DFT results

NbRh (P4/mmm); PBE; density 10.24 g/cm³; energy above competing phases -14 meV/atom; cohesive energy 6.78 eV/atom; states at Fermi level 0.85 per eV per atom
hexagonal BaPt2Pb (P63/mmc, #194); r²SCAN; density 11.38 g/cm³; cohesive energy 4.63 eV/atom; states at Fermi level 0.46 per eV per atom